First-principles data

beta-gallium sesquioxide (C2/m), In–Zn complex (In_Ga–Zn_Ga), charge 0, spin 1/2, on the Ga site with 4 O at a mean 1.84 Å and the Ga site with 6 O at a mean 2.00 Å, about Cs symmetry, nucleus: O with 1 Zn at 2.02 Å and 2 Ga at 2.05 Å, with the most spin / HSE06 hybrid DFT / oxygen-17 hyperfine interaction tensor eigenvalue closest to zero 76.3 MHz / ¹⁷O HFC principal value A_ii (second largest in magnitude) 76.8 MHz / largest-magnitude principal value of the ¹⁷O hyperfine tensor -308 MHz / core-polarization contribution to the ¹⁷O isotropic hyperfine coupling constant 110 MHz
4H-SiC (P63mc), B on Si's site next to Sc on Si's site, in its lowest form at each charge / DD-r2SCAN (remark: the pair may not be bound; not checked against measurements) / lowest principal value of the force dipole tensor at defect charge q = -2, Fermi level at the top of the valence band (positive when it dilates the crystal) 5.2 eV / elastic dipole tensor, middle principal component, q = -2, E_F at VBM, positive if the defect expands the lattice 5.3 eV / largest principal value of the elastic dipole tensor in charge state -2 with the Fermi level at the VBM (positive for lattice expansion) 7.2 eV
saddle point for the gas-phase GeH3OCH3 + CH3OH → GeH2(OCH3)2 + H2 protonolysis reaction, singlet path / ωB97X-D3(BJ) / modulus of the imaginary frequency ω‡ 1238 1/cm / Ge···H separation in the additional bonding contact between the reactants 2.01 Å / Mayer bond order of the additional Ge–H bond between the two reactants 0.14 / net charge of the first reactant fragment from Hirshfeld population analysis -0.06 e
amorphous In-Zn oxide (In:Zn = 2:1), In atom (bonded to 6 O at 2.13 to 2.30 Å), defect-free, quenched sample 5 / r2SCAN meta-GGA (remark: such values missed their lab check, which had only other elements; a learned potential made the glass) / ¹¹⁵In nuclear quadrupole coupling constant (C_Q) -111 MHz / η (EFG) 0.82
Ge(100)-(2×1), with one SH and one H on each dimer, and every SH on the same side of the row, band of the S-H stretch of weakly hydrogen-bonded SH bonded to Ge (one mode per cell) at the reacting site after the step S-H* + SiMe3(NMe2) → S-SiMe3* + HNMe2, 1.3 nm² cell / r2SCAN+rVV10 (remark: the product may have lower forms) / harm. freq. 2531 1/cm / harmonic freq. (deuterated, H → D) 1818 1/cm
dissociation of adsorbed CH3CH2I into adsorbed CH3CHI and H on Br-precovered Mo(110) (5.3 Br atoms per nm²), 1.12 nm² cell / r2SCAN+rVV10//rev-vdW-DF2 (remark: the same calculation in rev-vdW-DF2 missed its lab check on clean surfaces' barriers; the layer rearranges into a higher form than its reference, and a lower one may exist; the path may rise further; any barrier to entering the layer is left out; only an estimate, as no saddle converged; further bonds break past the saddle; the top lies below the separated reactants or products) / E_a,app (from the gas-phase reactant) -0.67 eV
dissociation of adsorbed CH3CH2I into adsorbed CH2CH2I and H on I-precovered Ru(0001) (4.9 I atoms per nm²), 1.02 nm² cell / harmonic transition-state theory on r2SCAN+rVV10//rev-vdW-DF2 (remark: the same calculation in rev-vdW-DF2 missed its lab check on clean surfaces' barriers) / lg(k_fwd/s⁻¹) at 200 °C 2.5 / lg(k_fwd/s⁻¹) at 300 °C 4.2 / lg(k_fwd/s⁻¹) at 400 °C 5.4 / log10 of the reactive sticking probability at 300 °C, assuming no blocking by the layer -5.2
reaction SiH* → H* + Si* on Si-terminated Mo3Si(110) precovered with 14.8 Si per nm², 1.35 nm² cell / optB88-vdW//rev-vdW-DF2 (remark: not checked against measurements; an adsorbed state may be short-lived; the surface itself rearranges; the layer has a lower arrangement that the search missed) / Δ_rE for separately adsorbed species -0.39 eV
transition state of the gas-phase protolysis Rh(EtCp)(CO)2 + N2H4 → Rh(NH2NH)(CO)2 + EtCpH, singlet path; EtCpH: 1-ethylcyclopentadiene / ωB97X-D3(BJ) / modulus of the imaginary frequency ω‡ 422 1/cm / net charge of the first reactant fragment from Hirshfeld population analysis 0.09 e
bare AlN(10-10) surface, C atom (in C2H5; bonded to 2 H and C, and to Al of the surface) of reacted AlEt3 (split into C4H10Al (on Al and N) and C2H5 (on Al)), coverage 1.08 per nm² / r2SCAN on r2SCAN+rVV10 geometries (remark: other products may be lower) / C Bader charge (ground state) -0.55 e / Bader charge of C with the core hole (hole charge included) -1.25 e / increase in the adsorbate's Bader electron population with the core hole (an overestimate of the charge transfer) 0.20
monoclinic hafnium(IV) oxide (P21/c), La–Lu complex (La_Hf–Lu_Hf), charge -1, spin 1/2, about C1 symmetry, nucleus: O with 1 O at 2.13 Å, 3 Hf at 2.19 to 2.21 Å and 1 Lu at 2.47 Å, 2.13 Å from the atom with the most spin / r2SCAN on HSE06 geometries (remark: this charge is never the stable one) / nuclear quadrupole coupling constant of ¹⁷O -5.55 MHz / atomic spin population (Voronoi partitioning) 0.377 electrons
amorphous gallium zinc oxide with an atomic Ga:Zn ratio of 2:1, Ga atom (with a share of the trapped electrons; neighbours O at 1.85, 1.86 and 1.86 Å; nearest metal Ga at 2.41 Å; 3.45 Å from the defect) at interstitial H (charge -1; as a hydroxyl; nearest metals Ga at 2.3 Å, Zn at 2.5 Å, Ga at 2.7 Å, Zn at 2.8 Å and Ga at 2.9 Å) / r2SCAN meta-GGA (remark: a learned potential made the glass; metals trap two of the electrons) / defect-induced increase in the s-electron population of the atom's sphere 0.07